NbTaCN (space group Pmm2, no. 25) by TPSS -> density of states within about 0.4 eV of the Fermi energy 0.529 states/eV per atom
Heusler InAu₂Lu, Cd_In center, substitution level 1/8 by PBE -> density of states within about 0.4 eV of the Fermi energy 0.389 states/eV per atom
hexagonal WC (space group P-6m2) by PBE -> density of states within about 0.4 eV of the Fermi energy 0.154 states/eV per atom, unscreened plasma energy averaged over polarisation directions 3.148 eV, in-plane Drude plasma frequency 3.172 eV, ω_p ∥ c 3.099 eV, ρ × λ (directional average) 26.49 10⁻¹⁶ Ω m², product of resistivity and electron mean free path in the ab plane 25.17 10⁻¹⁶ Ω m²
TiSe2, Hf substituting for Ti in a sheet, 1 in 12 by r2SCAN -> density of states within about 0.4 eV of the Fermi energy 0.191 states/eV per atom